Calculated properties

We ran r²SCAN+rVV10 on C12H14Cu3N16O6 [P-1] and found that its bulk modulus K is 17 GPa.
We ran r2SCAN meta-GGA on Er2RhSi3 [P63/mmc] and found that its bulk modulus K is 118 GPa.
We ran r2SCAN meta-GGA on CrNiS4Ti [Imma] and found that its bulk modulus K is 88 GPa.
Experiment gives Ga3U (Pm-3m) a bulk modulus of 99 GPa (AuCu3 type). We ran r2SCAN meta-GGA on Ga3U [Pm-3m] and found that its bulk modulus K is 92 GPa.
When CoHfNbSi2 [C2/m] is calculated with r2SCAN meta-GGA, the bulk modulus K is 189 GPa.
We ran r²SCAN+rVV10 on La4Te5Y [I4/mmm] and found that its bulk modulus K is 62 GPa.
When Sc4C2Sb [Cmcm] is calculated with r2SCAN meta-GGA, the bulk modulus K is 111 GPa.
We ran r2SCAN meta-GGA on IrY2 [Pnma] and found that its bulk modulus K is 75 GPa.
When LaTiSbO6 [P-31c] is calculated with r2SCAN meta-GGA, the bulk modulus K is 145 GPa.
We ran r²SCAN+rVV10 on Bi4SeY5 [I4/m] and found that its bulk modulus K is 64 GPa.
When Ge7Ni4Ti4 [I4/mmm] is calculated with r2SCAN meta-GGA, the bulk modulus K is 160 GPa.
When Ir3RhSr2 [R-3m] is calculated with r2SCAN meta-GGA, the bulk modulus K is 149 GPa.
We ran r2SCAN meta-GGA on IrRh4Y5 [P4/mmm] and found that its bulk modulus K is 121 GPa.
When TiSnSe2 [R-3m] is calculated with r2SCAN meta-GGA, the bulk modulus K is 47 GPa.
We ran r2SCAN meta-GGA on LaSiTi [P4/nmm] and found that its bulk modulus K is 63 GPa.
When Au3Ga2Pd3 [P-62m] is calculated with r2SCAN meta-GGA, the bulk modulus K is 155 GPa.
We ran r²SCAN+rVV10 on AgCsMgS2 [Cmme] and found that its bulk modulus K is 26 GPa.
We ran r²SCAN+rVV10 on CsHoS2 [P63/mmc] and found that its bulk modulus K is 49 GPa.
When LaPt2Sc [R-3m] is calculated with r2SCAN meta-GGA, the bulk modulus K is 94 GPa.
When Mo2TaVW4 [P-4m2] is calculated with r2SCAN meta-GGA, the bulk modulus K is 279 GPa.
We ran r²SCAN+rVV10 on GaS9Y5 [P-1] and found that its bulk modulus K is 52 GPa.
We ran r²SCAN+rVV10 on AgAlP2Se6 [C2] and found that its bulk modulus K is 32 GPa.
When Na4O5W [P-1] is calculated with r2SCAN meta-GGA, the bulk modulus K is 70 GPa.
We ran r2SCAN meta-GGA on Ni7P4Y3 [C2/m] and found that its bulk modulus K is 149 GPa.
When C16H14CdN2O6 [C2/c] is calculated with r²SCAN+rVV10, the bulk modulus K is 21 GPa.
When BiP2SbZr4 [P-6m2] is calculated with r2SCAN meta-GGA, the bulk modulus K is 117 GPa.
When LiMo2O5(AsO4) [Pmmn] is calculated with r2SCAN meta-GGA, the bulk modulus K is 58 GPa.
We ran r²SCAN+rVV10 on CsSe3TbZn [Cmcm] and found that its bulk modulus K is 29 GPa.
We ran r2SCAN meta-GGA on Cu2Ga2S3Se [C2] and found that its bulk modulus K is 81 GPa.
When La2ZnTiO6 [P21/c] is calculated with r2SCAN meta-GGA, the bulk modulus K is 165 GPa.
When B5KO9Sr [P21/c] is calculated with r2SCAN meta-GGA, the bulk modulus K is 48 GPa.
When AsSmTe [Pnma] is calculated with r²SCAN+rVV10, the bulk modulus K is 70 GPa.